Computed values

formula & case & functional & remark & avg. cation Bader charge, cation layer no. 7 from positive polar face [e] & avg. cation Bader charge, cation layer no. 8 from positive polar face [e] \\
\hline
substrate-free Hf0.5Zr0.5O2 film with a thickness of 8 cation layers, cut parallel to the (011) plane of the polar Pca21 crystal & polar axis: c, ordering: alternate Hf and Zr planes, adsorbate loading per face: 4 H2O per 37 Å² & r²SCAN+rVV10 & not checked against measurements & 2.67 & 2.69 \\